First-principles data

Task: estimate the LDA result for AgIn2Sn in Cm.
Answer: mean magnitude of the group velocity on the Fermi surface 9.430 10⁵ m/s

Q: What does HSE06 give for ZrZnPb2 in P4/mmm (at 1.5 GPa) (remark: doubtful)?
A: The mean magnitude of the group velocity on the Fermi surface is 7.000 10⁵ m/s.

Q: What does LDA give for TaGe in Cmcm (remark: doubtful)?
A: The mean magnitude of the group velocity on the Fermi surface is 3.571 10⁵ m/s.

Q: What does LDA give for Ca3Sn in Pm-3m (remark: doubtful)?
A: The mean magnitude of the group velocity on the Fermi surface is 1.855 10⁵ m/s.